crystal	space group	method	remark	formation energy per atom [eV/atom]
K3 O4 Sb1	P2/c	DFT (PBE)	doubtful: it includes the strain energy of another functional's geometry	-1.4
Ge1 In2 O7 Si1	Cm	PBEsol+D3(BJ)	doubtful: it includes the strain energy of another functional's geometry	-2.0